{"formula": "Ga7AlTe2Se6", "sg": "P3m1", "case": "In substituting for Ga (site 3 of 7), 1 in 28", "xc": "rVV10", "substitution energy [eV]": 0.22}
{"formula": "SnAg2GeBr6", "sg": "R3", "case": "Br-site S (SBr) (site 1 of 2), 1 in 18", "xc": "r2SCAN", "lattice constant a [Å]": 7.277, "unit-cell edge length c [Å]": 20.35, "average of the 4 shortest interatomic distances from the doping site [Å]": 2.499, "lattice volume change on a per-atom basis [%]": -5.090}